Simulation summary

According to r²SCAN on HSE06 geometries, Ga_Al–V_N in AlN (charge +2, spin 1/2, about Cs symmetry, nucleus: Al with 3 N at 1.83 to 1.84 Å, 3.39 Å from the atom with the most spin, mean of 2 alike) (remark: the isotropic part lacks core polarization) has an a_iso(²⁷Al) of 50.8 MHz and a ²⁷Al anisotropic hyperfine constant b (A∥ = a + 2b) of 10.7 MHz.

According to DD-PBE0 on HSE06 geometries, Sc_Al in sapphire (Al2O3) (charge -1, spin 1/2, about C1 symmetry, nucleus: Al with 6 O at 1.84 to 2.00 Å, 2.84 Å from the atom with the most spin, mean of 2 alike) (remark: the isotropic part lacks core polarization) has an a_iso(²⁷Al) of 5.83 MHz and a ²⁷Al anisotropic hyperfine constant b (A∥ = a + 2b) of 0.61 MHz.